ωB97X-D3(BJ) gives gaseous IF3 (name: iodine trifluoride) a shortest center-to-ligand I-F distance of 1.858 Å, a longest I–F distance from the central atom to a ligand of 1.933 Å, a smallest ∠(F–I–F) of 84 degrees and a maximum bond angle θ(F-I-F) of 167 degrees.

ωB97X-D3(BJ) predicts that gaseous IF7⁺ (doublet, in loosely held pieces, cation of: iodine heptafluoride) has a shortest I–F distance of 1.789 Å.